| formula | symmetry | functional | formation energy [eV/atom] |
|---|---|---|---|
| Ba2BiSbO6 | Fm-3m | GGA-PBE | -2.0 |